1. low-density a-InGaZnO4 model with ρ = 5.53 g·cm⁻³, O atom (bonded to 1 In and 3 Zn at 1.92 to 2.29 Å), undefected host, quenched structure no. 3: r²SCAN (remark: such values missed their lab check; a learned potential made the glass) ¹⁷O NMR quadrupolar coupling parameter C_Q -1.81 MHz, electric-field-gradient (EFG) asymmetry η 0.23